{"formula": "Ga4NiRu2La(10-10) surface", "sg": "No. 166", "case": "6.0 Å slab", "xc": "HSE06 hybrid DFT", "computed band-gap energy [eV]": 0.00}
{"formula": "CuNi4Co", "sg": "No. 123", "xc": "DFT (PBEsol)", "average volume per atom [A^3/atom]": 10.5}